Computed values

crystal, symmetry, system, method, remark, result
monoclinic BiAs3Se6, P2_1/m, "(010)-oriented surface, t_film = 3.8 Å", HISS+SOC, -, electron affinity (EA) 3.84 eV
rhombohedral MgZn4S3Te2, R3m, "(11-20)-oriented surface, t_film = 8.0 Å", OFR2, -, electron affinity (EA) 3.44 eV
orthorhombic Ag6Cu5Al, Amm2, "neutral B interstitial, 36-atom cell, μ_i = μ_i(pure element)", DFT (PBEsol), -, defect formation energy 1.23 eV
cubic Ba3MgO, Pm-3m, "S atom occupying an O lattice site, 1-in-8 replacement", DFT (PBEsol), -, density of electronic states g(E) within roughly 0.4 eV on either side of the Fermi level 0.977 states/eV per atom
hexagonal Ba3LaRu2O9, P6_3/mmc, "S atom occupying an O lattice site (6-fold site), 1-in-18 replacement", r2SCAN+rVV10, -, total spin moment per cell 6 Bohr magnetons; maximum atom-resolved spin moment 0.874 Bohr magnetons
cubic Pt, Fm-3m, "Nb at a substitutional site, doped with 3.7% niobium", DFT (r2SCAN), -, unit-cell parameter a 3.945 Å; average of the 12 shortest interatomic distances from the doping site 2.755 Å; lattice volume change on a per-atom basis 0.375 %
Ba4InO, -, "(001)-oriented slab, around 9 Å in thickness, indices relative to the ordered structure's axes, outermost Ba exchanged for Sr", hybrid DFT (HSE06), doubtful: this k-mesh is coarse for a metal, vacuum work function 2.32 eV
tetragonal LaAgGa2Al, I-4m2, -, hybrid DFT (HSE06), doubtful: it includes the strain energy of another functional's geometry, formation energy per atom -0.59 eV atom⁻¹
orthorhombic ordered Sn0.1Ge0.9, Imm2, "neutral Ge vacancy (site 5 of 5), simulation box of 30 atoms", DFT (LDA), -, density of electronic states g(E) within roughly 0.4 eV on either side of the Fermi level 0.227 states/eV per atom
orthorhombic Pb3SnTe4, Cmmm, "Se atom occupying a Te lattice site (next to 4 Pb and 2 Sn), 1-in-16 replacement", DD-PBE0, "doubtful: the cells may differ in a second way, such as a distortion that only some of them made, so their differences needn't come from the stated change", computed max. energy gap near E_F 0.575 eV; computed occupied-unoccupied gap 0.575 eV
FeCoPt, I4mm, "(100) surface, 6.7 Å film", hybrid DFT (HSE06), doubtful: it includes the strain energy of another functional's geometry, surface energy 2.16 J/m2
fergusonite SmNbO4, -, -, MVS, -, net magnetization 0.83 μB per atom
orthorhombic MoP2, Cmc2_1, "In atom occupying a Mo lattice site, doped with 12.5% indium", DFT (r2SCAN), -, unit-cell parameter a 3.238 Å; b-axis length 11.28 Å; unit cell dimension c 5.041 Å; average of the 7 shortest interatomic distances from the doping site 2.694 Å; lattice volume change on a per-atom basis 3.970 %
orthorhombic Hf2TaNbGe2, Immm, "Zr atom occupying a Hf lattice site, 1-in-10 replacement", HSE03, -, density of electronic states g(E) within roughly 0.4 eV on either side of the Fermi level 0.389 states/eV per atom
TiCu5Ag3, Imm2, -, DFT (PBEsol), -, density of electronic states g(E) within roughly 0.4 eV on either side of the Fermi level 0.671 states/eV per atom
TaAl6, -, "(101)-oriented slab, approx. thickness: 8 Å, orientation: {771} (parent cubic basis)", DFT (PBEsol), -, vacuum work function 4.01 eV
orthorhombic Nb6AlGaC2, Amm2, -, DFT (PBEsol), doubtful: two programs disagree under PBEsol, extinction coefficient k at 589 nm 2.872
hexagonal Mn2IrN, P-6m2, "(11-20)-oriented surface, t_film = 6.6 Å", HSEsol, doubtful: this k-mesh is coarse for a metal, vacuum work function 4.10 eV
TiCrMnAl, F-43m, "(110) surface, 4.2 Å film", DFT (LDA), doubtful: it includes the strain energy of another functional's geometry, surface energy 2.68 J/m2
monoclinic Al2S2Te, C2/m, -, rev-vdW-DF2, -, m_e* 0.52 m_e
tetragonal Sc2CoNiGa10, P4/mmm, "neutral antisite Sc on the Ga sublattice (next to 2 Co, 7 Ga and 2 Sc), simulation box of 28 atoms", DFT (r2SCAN), -, average outward displacement of the defect's nearest neighbors 0.036 Å; maximum change in position of a host atom 0.150 Å
Y3In3TiS8, R-3m, "neutral H interstitial, 30-atom cell", DFT (LDA), -, computed occupied-unoccupied gap 0.000 eV
tetragonal Mg4RhCu, I422, "(100)-oriented surface, t_film = 12.6 Å", rMS-RPBEl, -, vacuum work function 3.33 eV
monoclinic Sr7In3O2, P2/m, "neutral In vacancy (next to 12 Sr), simulation box of 24 atoms", DFT (r2SCAN), -, average outward displacement of the defect's nearest neighbors 0.067 Å; maximum change in position of a host atom 0.163 Å
tetragonal La2CoPdC, P4/mmm, -, TPSS, -, density of electronic states g(E) within roughly 0.4 eV on either side of the Fermi level 0.546 states/eV per atom
Ta2Si, I4/mcm, "Pd substituting for Si, 1 in 8", PET-OMAD-S (machine-learned potential), -, substitution energy 1.41 eV
tetragonal HoAgTe2, P-42_1m, "(100)-oriented surface, t_film = 3.5 Å", DFT (PBEsol), -, net magnetization 0.94 μB per atom
ScZr2Co, -, "(100) film, about 9 Å thick (on the ordered crystal's own axes), with Ir for the outermost Co", DFT (r2SCAN), -, vacuum work function 3.58 eV
Nb5W3, P4/mmm, -, DFT (r2SCAN), -, atomic volume 17.1 Å³/atom
tetragonal Li2O, P4_2/mnm, -, hybrid DFT (HSE06), -, computed smallest valence-to-conduction band gap at the same k-point 5.205 eV
rhombohedral SrNi2Ge, R-3m, "(11-20)-oriented surface, t_film = 8.2 Å", MS-B86bl, -, vacuum work function 3.23 eV
tetragonal HfCo4Ge6, I-42m, -, GAM, -, density of electronic states g(E) within roughly 0.4 eV on either side of the Fermi level 0.523 states/eV per atom